First-principles data

r2SCAN predicts that Nb3Sb2 [R-3m] (at 4 GPa) has a lattice parameter a of 5.800 Å, a lattice parameter c of 21.39 Å, a density of 8.348 g/cm³, a ⟨dNN⟩ of 2.856 Å, a d_min(Sb–first shell) of 2.851 Å and a d_max from Sb to its first coordination shell of 2.994 Å.